Computed values

K3Al2As3 (P21/m), native aluminum interstitial, in the growth that favours it most by r2SCAN+rVV10 with HSE06 band edges -> formation energy for E_F in the middle of the band gap 2.70 eV
BaAs2 (Pc), selenium substituting for arsenic, site 2a at 0.72 0.15 0.25, in the growth that favours it most by r2SCAN+rVV10 with HSE06 band edges (remark: further charges may be stable) -> formation energy for E_F in the middle of the band gap 1.80 eV